Computed values

tetragonal PtTiCaSrO6 in I-4 by HSE06 (remark: doubtful: the cell and its end members may not have kept one structure) -> excess enthalpy over a mechanical mixture of I4/m Sr2TiPtO6 and I4/m Ca2TiPtO6 6.040 meV per atom